DFT results

We ran SCAN on SiSn (No. 115) (remark: doubtful: it includes the strain energy of another functional's geometry) and found that its formation energy per atom is 0.2 eV atom⁻¹.
When RbN3 (No. 166) is calculated with PET-MAD-S 1.6 (machine-learned potential), the formation energy per atom is -0.2 eV atom⁻¹. Measurements on RbN3 (I4/mcm) find a formation enthalpy of -0.29 kJ/mol.
We ran r²SCAN on AlInSe2 (No. 123) and found that its density of states N(E) averaged over approximately EF ± 0.4 eV is 0.428 states/eV per atom, its highest Γ-point phonon frequency of the simulation cell is 168.5 cm-1 and its mixing energy relative to InSe and AlSe in the Fm-3m structure is 51.81 meV atom⁻¹.
When CsAg2Cl3 (No. 71) is calculated with WC (remark: without LO-TO splitting), the highest-frequency Γ mode without LO–TO splitting is 231 cm-1.
When BaAu2Si2 (No. 139) is calculated with HISS+SOC (remark: without LO-TO splitting), the highest-frequency Γ mode without LO–TO splitting is 321 cm-1.
We ran MS2 on PbNb2GaSb2 (No. 115) (remark: doubtful: it includes the strain energy of another functional's geometry) and found that its formation energy per atom is -0.2 eV atom⁻¹.
When GaVO4 (No. 141) (6 GPa) is calculated with HSE06, the calculated band gap is 4.1 eV.
When Cd2Hg2Se3Te (No. 156) is calculated with LDA, the formation energy per atom is -0.3 eV atom⁻¹.
When TiAl3 (No. 221) (12 GPa) is calculated with r²SCAN (remark: without LO-TO splitting), the highest-frequency Γ mode without LO–TO splitting is 416 cm-1.
When Mg2Pt6B (No. 225) is calculated with HSE06, the cell volume per atom is 15 Å³ per atom.
When Fe2P (No. 140) is calculated with r²SCAN, the formation energy per atom is -0.1 eV atom⁻¹. Experimentally, Fe2P (P-62m) has a formation enthalpy of -160.3 kJ/mol, or -0.5538 eV/atom (298 K, relative to white phosphorus).
We ran PBEsol on ScHfN2 (No. 194) and found that its density of states N(E) averaged over approximately EF ± 0.2 eV is 0.277 states/eV per atom, its arithmetic mean of the Voigt and Reuss shear moduli is 159.4 GPa, its Young's modulus (Voigt–Reuss–Hill average) is 390.4 GPa, its energy per atom referenced to the P4/mmm structure is 80.05 meV atom⁻¹, its Voigt-Reuss-Hill Poisson ratio ν_VRH is 0.224 and its longitudinal wave velocity of the polycrystalline aggregate is 6.979 km s⁻¹.